r2SCAN+U run on MgCo₅(P₂O₇)₄ (space group P1̄) finished: mean Bader atomic volume of magnesium = 5.9 Å³, mean Bader atomic volume of cobalt = 9.3 Å³, mean Bader atomic volume of phosphorus = 2.8 Å³, mean Bader atomic volume of oxygen = 16.3 Å³
r²SCAN run on Ca3LaSn2 (space group Pmc21) finished: mean Bader atomic volume of calcium = 17.1 Å³, mean Bader atomic volume of lanthanum = 30.2 Å³, mean Bader atomic volume of tin = 57.4 Å³
r²SCAN run on TiCuGa (space group P6₃/mmc) finished: mean Bader atomic volume of titanium = 11.0 Å³, mean Bader atomic volume of copper = 15.3 Å³, mean Bader atomic volume of gallium = 16.8 Å³
r²SCAN run on PdAu₅Sn₈ (space group I4̄) finished: mean Bader atomic volume of palladium = 21.1 Å³, mean Bader atomic volume of gold = 25.1 Å³, mean Bader atomic volume of tin = 21.9 Å³
r2SCAN+rVV10 run on Tl₃PaGe₂Te₆ (space group C2/m) finished: mean Bader atomic volume of thallium = 32.0 Å³, mean Bader atomic volume of protactinium = 22.5 Å³, mean Bader atomic volume of germanium = 20.4 Å³, mean Bader atomic volume of tellurium = 38.6 Å³
r²SCAN run on Ba₂MnPd₃As₄ (space group P4̄m2) finished: mean Bader atomic volume of barium = 24.6 Å³, mean Bader atomic volume of manganese = 14.4 Å³, mean Bader atomic volume of palladium = 20.1 Å³, mean Bader atomic volume of arsenic = 22.5 Å³
r²SCAN run on ZrPdSn (space group F4̄3m) finished: mean Bader atomic volume of zirconium = 15.5 Å³, mean Bader atomic volume of palladium = 23.3 Å³, mean Bader atomic volume of tin = 25.4 Å³
r²SCAN run on Sr₂ZnRhO₆ (space group I4/m) finished: mean Bader atomic volume of strontium = 15.7 Å³, mean Bader atomic volume of zinc = 8.0 Å³, mean Bader atomic volume of rhodium = 9.4 Å³, mean Bader atomic volume of oxygen = 12.2 Å³
r²SCAN run on Sc₂Rh₄GeSi (space group Amm2) finished: mean Bader atomic volume of scandium = 10.0 Å³, mean Bader atomic volume of rhodium = 18.9 Å³, mean Bader atomic volume of germanium = 14.2 Å³, mean Bader atomic volume of silicon = 11.8 Å³
r2SCAN+rVV10 run on CsPdS (space group C2/m) finished: mean Bader atomic volume of cesium = 36.8 Å³, mean Bader atomic volume of palladium = 21.2 Å³, mean Bader atomic volume of sulfur = 28.7 Å³
r²SCAN run on ScRuGa (space group P6̄2m) finished: mean Bader atomic volume of scandium = 10.4 Å³, mean Bader atomic volume of ruthenium = 21.6 Å³, mean Bader atomic volume of gallium = 16.6 Å³
r²SCAN run on SrPt₂Al₄ (space group Pnma) finished: mean Bader atomic volume of strontium = 16.6 Å³, mean Bader atomic volume of platinum = 35.6 Å³, mean Bader atomic volume of aluminum = 10.0 Å³
r2SCAN+rVV10 run on ThSnCl₆ (space group P3̄1c) finished: mean Bader atomic volume of thorium = 20.2 Å³, mean Bader atomic volume of tin = 21.9 Å³, mean Bader atomic volume of chlorine = 33.2 Å³
r2SCAN+rVV10 run on C4H13GaN2 (space group P-1) finished: mean Bader atomic volume of nitrogen = 11.1 Å³, mean Bader atomic volume of hydrogen = 7.1 Å³, mean Bader atomic volume of gallium = 12.1 Å³, mean Bader atomic volume of carbon = 11.2 Å³
r²SCAN run on MnNi₉Si₂ (space group P4/mmm) finished: mean Bader atomic volume of manganese = 9.9 Å³, mean Bader atomic volume of nickel = 10.7 Å³, mean Bader atomic volume of silicon = 10.8 Å³
r²SCAN run on AcMoN₃ (space group C2/c) finished: mean Bader atomic volume of actinium = 22.5 Å³, mean Bader atomic volume of molybdenum = 12.4 Å³, mean Bader atomic volume of nitrogen = 17.4 Å³